Simulation summary

Formula; Space group; System; Functional; Remark; Result
HfO₂; Pca2₁; Lu_Hf, charge 0, spin 1/2, about C1 symmetry, nucleus: O with 3 Hf at 2.05 to 2.15 Å, 2.72 Å from the atom with the most spin; PBEsol on HSE06 geometries; "a lower, rearranged state exists; the defect's images may have set the spin's place; the electron may be partly the host's own"; "isotropic ¹⁷O HFCC -3.75 MHz; uniaxial hyperfine constant b of the oxygen-17 nucleus (A∥ = a + 2b) -9.46 MHz; ¹⁷O quadrupole coupling constant 0.85 MHz; N↑ − N↓ in the atom's Voronoi cell 0.059 electrons"
rutile TiO2; P42/mnm; Os on Ti's site, charge 0, spin 1, about D2h symmetry, nucleus: O with 3 Ti at 1.90 to 1.99 Å, 5.39 Å from the atom with the most spin, mean of 4 alike; PBEsol on HSE06 geometries; -; "isotropic ¹⁷O HFCC -0.24 MHz; uniaxial hyperfine constant b of the oxygen-17 nucleus (A∥ = a + 2b) -0.31 MHz; N↑ − N↓ in the atom's Voronoi cell 0.004 electrons"
corundum (Al₂O₃); -; Mg_Al–Zr_Al pair, charge -1, spin 1/2, about C1 symmetry, nucleus: O with 3 Al at 1.82 to 1.94 Å and 1 Zr at 2.09 Å, 2.09 Å from the atom with the most spin; DD-PBE0 on HSE06 geometries; -; "isotropic ¹⁷O HFCC 1.05 MHz; uniaxial hyperfine constant b of the oxygen-17 nucleus (A∥ = a + 2b) -5.12 MHz; ¹⁷O quadrupole coupling constant -2.72 MHz; N↑ − N↓ in the atom's Voronoi cell 0.061 electrons"
cubic O₃Y₂; Ia3̄; Si_Y, charge +2, spin 1/2, on the Y site with 6 O at a mean 2.28 Å, about C1 symmetry, nucleus: O with 3 Y at 2.23 to 2.34 Å, with the most spin; HSE06 hybrid DFT; -; "isotropic ¹⁷O HFCC -43.4 MHz; uniaxial hyperfine constant b of the oxygen-17 nucleus (A∥ = a + 2b) -123 MHz; ¹⁷O quadrupole coupling constant -14.5 MHz; asymmetry parameter η 0.07; N↑ − N↓ in the atom's Voronoi cell 0.828 electrons; atomic s spin population ρ_s (PAW sphere) 0.011 electrons"
m-O₂Zr; -; Ca_Zr–Si_Zr pair, charge -1, spin 1/2, about C1 symmetry, nucleus: O with 1 Si at 1.69 Å, 1 Zr at 2.16 Å and 1 Ca at 2.61 Å, 2.13 Å from the atom with the most spin; r2SCAN on HSE06 geometries; "this charge is never the stable one; in a test radical the isotropic part was over 25% off the all-electron value"; "isotropic ¹⁷O HFCC -84.8 MHz; uniaxial hyperfine constant b of the oxygen-17 nucleus (A∥ = a + 2b) -53.1 MHz"
hafnon (HfO₄Si); -; Fe_Hf, charge 0, spin 3, about C1 symmetry, nucleus: O with 1 Si at 1.63 Å, 1 Fe at 2.11 Å and 1 Hf at 2.26 Å, 2.11 Å from the atom with the most spin; r2SCAN on HSE06 geometries; "the ground state is unsure; in a test radical the isotropic part was over 25% off the all-electron value"; "isotropic ¹⁷O HFCC -13.9 MHz; uniaxial hyperfine constant b of the oxygen-17 nucleus (A∥ = a + 2b) -1.52 MHz"
β-Ga₂O₃; -; In_Ga–Oᵢ pair, charge -1, spin 1/2, on the Ga site with 6 O at a mean 2.00 Å, about C1 symmetry, nucleus: O with 3 Ga at 1.86 to 1.92 Å, 2.15 Å from the atom with the most spin; DD-PBE0 on HSE06 geometries; this charge is never the stable one; "isotropic ¹⁷O HFCC -58.2 MHz; uniaxial hyperfine constant b of the oxygen-17 nucleus (A∥ = a + 2b) -29.3 MHz; ¹⁷O quadrupole coupling constant 3.93 MHz; N↑ − N↓ in the atom's Voronoi cell 0.162 electrons"
tetragonal SrTiO3; I4/mcm; Ni on Ti's site, charge -2, spin 1, about C4h symmetry, nucleus: O with 1 Ti at 1.82 Å, 1 Ni at 2.04 Å and 4 Sr at 2.70 to 2.76 Å, 2.04 Å from the atom with the most spin, mean of 6 alike; DD-PBE0 on HSE06 geometries; some of the distortion may be the host's own; "isotropic ¹⁷O HFCC -25.2 MHz; uniaxial hyperfine constant b of the oxygen-17 nucleus (A∥ = a + 2b) -4.08 MHz; ¹⁷O quadrupole coupling constant -1.07 MHz; N↑ − N↓ in the atom's Voronoi cell 0.040 electrons"
InGaZnO4; P2/m; Al on Zn's site next to Li on Zn's site, Ga and Zn ordered in rows, charge +1, spin 1/2, about C1 symmetry, nucleus: O with 2 Ga at 1.85 to 2.12 Å and 2 Zn at 2.06 to 2.08 Å, 2.6 Å from the atom with the most spin; DD-PBE0 on HSE06 geometries; -; "isotropic ¹⁷O HFCC -9.44 MHz; uniaxial hyperfine constant b of the oxygen-17 nucleus (A∥ = a + 2b) -13.5 MHz; ¹⁷O quadrupole coupling constant -3.20 MHz; N↑ − N↓ in the atom's Voronoi cell 0.074 electrons"
rutile GeO₂; -; F_O–V_O pair, charge 0, spin 1/2, about C2v symmetry, nucleus: O with 3 Ge at 1.85 to 1.87 Å, 1.87 Å from the atom with the most spin, mean of 2 alike; r2SCAN on HSE06 geometries; in a test radical the isotropic part was over 25% off the all-electron value; "isotropic ¹⁷O HFCC -57.0 MHz; uniaxial hyperfine constant b of the oxygen-17 nucleus (A∥ = a + 2b) -8.30 MHz"
MgO; -; N_O–Ti_Mg pair, charge -1, spin 1, about C2 symmetry, nucleus: O with 6 Mg at 2.09 to 2.12 Å, 4.71 Å from the atom with the most spin, mean of 4 alike; r2SCAN on HSE06 geometries; in a test radical the isotropic part was over 25% off the all-electron value; "isotropic ¹⁷O HFCC -0.53 MHz; uniaxial hyperfine constant b of the oxygen-17 nucleus (A∥ = a + 2b) -0.13 MHz"
OZn; -; Ir_Zn, charge +1, spin 1, about Cs symmetry, nucleus: O with 3 Zn at 1.96 to 2.04 Å and 1 Ir at 2.01 Å, 2.01 Å from the atom with the most spin, mean of 2 alike; DD-PBE0 on HSE06 geometries; -; "isotropic ¹⁷O HFCC -18.4 MHz; uniaxial hyperfine constant b of the oxygen-17 nucleus (A∥ = a + 2b) 5.87 MHz; N↑ − N↓ in the atom's Voronoi cell 0.147 electrons"
HfO₄Zr; Pc; Zn_Hf, polar orthorhombic phase, Hf and Zr in alternate (001) planes, charge -1, spin 1/2, about C1 symmetry, nucleus: O with 2 Hf at 2.02 to 2.22 Å and 1 Zr at 2.17 Å, 2.59 Å from the atom with the most spin; HSE06 hybrid DFT; this charge is never the stable one; "isotropic ¹⁷O HFCC -14.1 MHz; uniaxial hyperfine constant b of the oxygen-17 nucleus (A∥ = a + 2b) -12.7 MHz; ¹⁷O quadrupole coupling constant 1.85 MHz; asymmetry parameter η 0.73; N↑ − N↓ in the atom's Voronoi cell 0.072 electrons; atomic s spin population ρ_s (PAW sphere) 0.002 electrons"
alpha-quartz O₂Si; -; C_Si–Naᵢ pair, charge 0, spin 1/2, about C1 symmetry, nucleus: O with 1 C at 1.37 Å, 1 Si at 1.65 Å and 1 Na at 2.77 Å, 1.37 Å from the atom with the most spin; HSE06 hybrid DFT; -; "isotropic ¹⁷O HFCC -6.27 MHz; uniaxial hyperfine constant b of the oxygen-17 nucleus (A∥ = a + 2b) -16.3 MHz; ¹⁷O quadrupole coupling constant -9.10 MHz; asymmetry parameter η 0.48; N↑ − N↓ in the atom's Voronoi cell 0.084 electrons; atomic s spin population ρ_s (PAW sphere) 0.001 electrons"
ZrSiO4; I41/amd; Y on Zr's site, charge +1, spin 1, about C1 symmetry, nucleus: O with 1 Si at 1.66 Å and 2 Zr at 2.22 to 2.28 Å, 2.45 Å from the atom with the most spin; r2SCAN on HSE06 geometries; in a test radical the isotropic part was over 25% off the all-electron value; "isotropic ¹⁷O HFCC -21.6 MHz; uniaxial hyperfine constant b of the oxygen-17 nucleus (A∥ = a + 2b) -21.0 MHz"
hexagonal La₂O₃; P3̄m1; Co_La, charge +3, spin 5/2, about Cs symmetry, nucleus: O with 1 Co at 1.79 Å and 3 La at 2.65 to 3.21 Å, 1.79 Å from the atom with the most spin; DD-PBE0 on HSE06 geometries; a lower, rearranged state exists; "isotropic ¹⁷O HFCC -13.4 MHz; uniaxial hyperfine constant b of the oxygen-17 nucleus (A∥ = a + 2b) 2.28 MHz; ¹⁷O quadrupole coupling constant 1.84 MHz; N↑ − N↓ in the atom's Voronoi cell 0.464 electrons"